| formula | case | method | remark | oxygen-17 quadrupolar coupling C_Q [MHz] |
|---|---|---|---|---|
| amorphous InGaZnO4 | O atom (bonded to 2 In and 1 Zn; 3.24 Å from the defect) at an O vacancy holding one H (charge -1; as H on metal; the missing O was bonded to 2 In and 1 Ga; nearest metals In at 1.9 Å, In at 2.5 Å, Ga at 3.1 Å, Ga at 3.7 Å and Ga at 3.8 Å) | LAK on r²SCAN geometries | such values missed their lab check; a learned potential made the glass; it may ionize in a larger cell; metals trap two of the electrons, and in HSE06 such forms are almost never as stable as charge +1 | 4.41 |